First-principles data

YPdPtAl (space group P-6m2) / r2SCAN / E_f -1.13 eV per atom
orthorhombic SrZn2In (space group Pmma) / r2SCAN / energy width ΔE of the hyperbolic window 0.00 eV / mean imaginary part of the interband dielectric function from 800 to 2500 nm 23
Y2PdCu (space group P21/m) / r2SCAN / energy width ΔE of the hyperbolic window 0.00 eV / mean imaginary part of the interband dielectric function from 800 to 2500 nm 37
Mn2CoIr9 (space group P4/mmm) / r2SCAN / Mn spin moment magnitude (with SOC) 3.41 μ_B / Co spin moment magnitude (with SOC) 1.94 μ_B
orthorhombic V6WGe (space group Amm2) / r2SCAN / mean imaginary part of the interband dielectric function from 800 to 2500 nm 53
BaNi3Au2 (space group P6/mmm) / r2SCAN / logarithmic derivative of the magnetic moment with respect to volume 2.23 / K 102 GPa
rhombohedral Mg4Ni5Sn6 (space group R3m) / r2SCAN / nickel 3d density of states at the Fermi energy per eV per nickel atom 0.46 / tin 5s density of states at the Fermi energy per eV per tin atom 0.049 / tin 5p density of states at the Fermi energy per eV per tin atom 0.54
monoclinic Ba3Zn4Ga2 (space group C2/m) / r2SCAN / shear modulus G 10.3 GPa / elastic modulus 28.0 GPa / Poisson ratio 0.37 / ρ 5.24 g/cm³ / K 34.9 GPa / A^U 0.31
monoclinic Y4SiAsS2 (space group P2/m) / r2SCAN / small-sphere absorption in water over the 400–700 nm range 15 μm²/μm³ / small-sphere absorption in water over the 700–1350 nm range 12 μm²/μm³
CuAuSn6 (space group C2/m) / r2SCAN / volume per atom 26.5 Å3/atom
IrGe4 (space group P3121) / r2SCAN / iridium 5d density of states at the Fermi energy per eV per iridium atom 0.15 / germanium 4s density of states at the Fermi energy per eV per germanium atom 0.047 / germanium 4p density of states at the Fermi energy per eV per germanium atom 0.19
orthorhombic KPbPdF6 (space group Imma) / r2SCAN / shortest Pd–F distance 1.96 Å / shortest Pb–F distance 2.41 Å / shortest K–F distance 2.73 Å